Computed values

r2SCAN run on NiRh2Te4 (space group Fd-3m) finished: mean Bader basin volume (Ni) = 16.4 Å³, mean Bader basin volume (Rh) = 17.4 Å³, mean Bader basin volume (Te) = 27.1 Å³
r²SCAN+rVV10 run on monoclinic C₆H₆S₅ (space group P2₁/c) finished: distance to the next valence band = 0.00 eV
r²SCAN+U run on monoclinic MnVO₄ (space group C2/m) finished: largest spin moment within a sphere = 3.29 μB
r2SCAN run on trigonal CeThIr₂P₂ (space group P3̄m1) finished: nearest neighbours (Ir–P) = 2.39 Å, nearest neighbours (Ce–P) = 3.02 Å, nearest neighbours (Th–Ir) = 3.05 Å